Calculated properties

compound, symmetry, theory, remark, result
Ba2Sc2O5, #46, r2SCAN meta-GGA, -, highest phonon frequency 735 cm-1; highest longitudinal phonon frequency at gamma 734 cm-1; mean phonon frequency 285 cm-1; Debye temperature of the mean phonon frequency 547 K; widest phonon gap 11 cm-1; zero point energy 53.0 meV/atom
Na3Eu(CO3)3, #40, r2SCAN meta-GGA, -, highest phonon frequency 1582 cm-1; highest longitudinal phonon frequency at gamma 1582 cm-1; mean phonon frequency 506 cm-1; Debye temperature of the mean phonon frequency 972 K; widest phonon gap 328 cm-1; zero point energy 94.2 meV/atom
Sr6GaRu2O12, #12, r2SCAN meta-GGA, "may be too low, without LO-TO splitting", highest phonon frequency 773 cm-1
CuInZrS3, #11, r2SCAN meta-GGA, -, highest phonon frequency 345 cm-1; highest longitudinal phonon frequency at gamma 345 cm-1; mean phonon frequency 172 cm-1; Debye temperature of the mean phonon frequency 330 K; widest phonon gap 0 cm-1; zero point energy 32.0 meV/atom
Nb5Si3, I4/mcm, r2SCAN meta-GGA, -, highest phonon frequency 415 cm-1; mean phonon frequency 237 cm-1; Debye temperature of the mean phonon frequency 455 K; widest phonon gap 0 cm-1; zero point energy 44.1 meV/atom; isochoric specific heat at 298 K 0.322 J/(g K)
BaZr2F11, #72, r2SCAN meta-GGA, "has imaginary modes; may be too low, without LO-TO splitting", highest phonon frequency 590 cm-1
Cu2HgGeSe2S2, #42, r2SCAN meta-GGA, "may be too low, without LO-TO splitting", highest phonon frequency 352 cm-1
FrCuF5, #71, r2SCAN meta-GGA, -, highest phonon frequency 687 cm-1; highest longitudinal phonon frequency at gamma 678 cm-1
Cu2InO4, #88, r2SCAN meta-GGA, -, highest phonon frequency 673 cm-1; highest longitudinal phonon frequency at gamma 673 cm-1; mean phonon frequency 352 cm-1; Debye temperature of the mean phonon frequency 675 K; widest phonon gap 0 cm-1; zero point energy 65.4 meV/atom
NiGeSe3, #12, r2SCAN+rVV10, -, highest phonon frequency 321 cm-1; mean phonon frequency 173 cm-1; Debye temperature of the mean phonon frequency 332 K; widest phonon gap 34 cm-1; zero point energy 32.2 meV/atom; isochoric specific heat at 298 K 0.315 J/(g K)
Hf6Al2N, #225, r2SCAN meta-GGA, -, highest phonon frequency 501 cm-1; mean phonon frequency 181 cm-1; Debye temperature of the mean phonon frequency 348 K; widest phonon gap 222 cm-1; zero point energy 33.8 meV/atom; isochoric specific heat at 298 K 0.181 J/(g K)
CaCu3Co4O12, #204, r2SCAN+U, "may be too low, without LO-TO splitting", highest phonon frequency 701 cm-1
Nd2(SO4)3, C2/c, r2SCAN meta-GGA, -, highest phonon frequency 1325 cm-1; highest longitudinal phonon frequency at gamma 1325 cm-1; mean phonon frequency 495 cm-1; Debye temperature of the mean phonon frequency 950 K; widest phonon gap 330 cm-1; zero point energy 92.1 meV/atom
SrTiSi3O9, P-6c2, r2SCAN meta-GGA, -, highest phonon frequency 1130 cm-1; mean phonon frequency 484 cm-1; Debye temperature of the mean phonon frequency 929 K; widest phonon gap 90 cm-1; zero point energy 90.1 meV/atom; isochoric specific heat at 298 K 0.626 J/(g K)
Gd5In3O, #140, r2SCAN meta-GGA, -, highest phonon frequency 385 cm-1; mean phonon frequency 122 cm-1; Debye temperature of the mean phonon frequency 234 K; widest phonon gap 184 cm-1; zero point energy 22.7 meV/atom; isochoric specific heat at 298 K 0.188 J/(g K)
Cu2MnSnTe4, #121, r2SCAN+rVV10, "may be too low, without LO-TO splitting", highest phonon frequency 211 cm-1